r2SCAN+rVV10 predicts that the reaction O-H* + GaMe3 → O-GaMe2* + CH4 (first ligand exchange) on Si(100)-(2×1), OH + H on every dimer, non-alternating (all OH on the same side of the dimer row) (1.18 nm² cell) has a zero-point energy correction to the activation energy from the adsorbed state of -0.10 eV, a change in the transition-state energy on including ZPE, versus separated reactants of -0.05 eV, a change in the pre-reaction adsorption energy on including ZPE of 0.05 eV and a zero-point correction to ΔE_rxn, from the separated reactants to the separated products of 0.03 eV.
r2SCAN+rVV10 gives the etch step (*O)2SiF2 + HCl(g) → (*O)SiClF2 + *OH (HCl breaking the Si-O back bond) on amorphous SiO2 with 4.1 F per nm² (at the Si that starts bonded to F at 1.56, F at 1.58, O at 1.60 and O at 1.61 Å, whose 1.61 Å bond breaks, 1.45 nm² cell) (remark: one patch of a glass that a learned potential made; one site of one small amorphous model; the surface is metastable, as it has a lower form) a ZPE correction to the activation energy from the adsorbed state of 0.00 eV, a transition-state ZPVE relative to that of the separated reactants of 0.03 eV, a ZPE(adsorbed reactant state) − ZPE(separated reactants) of 0.03 eV and a ΔZPE of reaction, from isolated reactants to product of 0.11 eV.
r2SCAN+rVV10 gives the etch step (*Ge)2(*SiF)GeF + HF(g) → (*Ge)(*SiF)GeF2 + *GeH (HF breaking the Ge-Ge back bond) on Si0.5Ge0.5(100)-(2×1) with one F per dimer atom (1.22 nm² cell) (remark: one random arrangement of the alloy) a zero-point correction to the activation barrier from the adsorbed state of -0.13 eV, a difference in zero-point vibrational energy between the transition state and the separated reactants of -0.05 eV, a ZPE contribution to the adsorption energy of the unreacted adsorbed state of 0.07 eV and a ΔZPE of reaction (separated reactants → product) of 0.00 eV.